| formula | case | method | remark | harmonic wavenumber [cm-1] | harmonic wavenumber with D in place of H [cm-1] |
|---|---|---|---|---|---|
| α-cristobalite SiO2(101) surface with 4.9 single silanol groups per nm² | band of the bend of OH bonded to Hf and Si (one mode per cell) at the reacting site after the step O-HfBr3* + H → O-HfBr2* + HBr (earlier: HfBr4 binds at O-H and loses Br as HBr), slab model with a cell area of 1.6 nm² | r2SCAN+rVV10 | such values missed their lab check in r2SCAN+rVV10; the product may have lower forms | 1112 | 849 |